First-principles data

Task: estimate the r2SCAN+rVV10 result for Cs$_{2}$AsCl$_{5}$ (I4mm, #107).
Answer: volume per atom 33.2 A^3/atom

Q: What does r2SCAN+rVV10 give for KNbNiAs$_{2}$ (I$\bar{4}$m2, #119) (remark: the magnetic order is undecided)?
A: The magnetic moment is 0.00 μB/atom.

Q: What does r2SCAN give for Ba$_{2}$TiO$_{3}$(TeO$_{3}$) (R3m, #160)?
A: The volume per atom is 15.2 A^3/atom.

Q: What does r2SCAN+rVV10 give for Mg$_{3}$Ga$_{2}$As$_{4}$ (C2, #5)?
A: The maximum eigenvalue of the hole effective-mass tensor is 0.85 m_e, the VB1–VB2 splitting at the VBM is 0.00 eV, the minimum interband spacing to the next-higher band over near-edge electron states is 0.39 eV, the minimum energy spacing between the highest and second-highest valence bands near the band edge is 0.00 eV, the abs(E$_{c}$↑ − E$_{c}$↓) is 0.00 eV and the splitting between the spin-up and spin-down valence band maxima is 0.00 eV.

Q: What does PBE, from the Fermi surface give for Nb$_{2}$Pd$_{2}$Zn (I4/mmm, #139)?
A: The ⟨ħω_p⟩ is 4.98 eV.

Task: estimate the r2SCAN result for Ca$_{3}$HgGe (P4/nmm, #129).
Answer: magnetic moment 0.06 μB/atom

Q: What does r2SCAN give for LaY (P4/mmm, #123)?
A: The volume per atom is 35.9 A^3/atom.

Task: estimate the HSE06 result for BaBi2Ta2O9 (I4/mmm).
Answer: calculated E$_{gap}$ 3.53 eV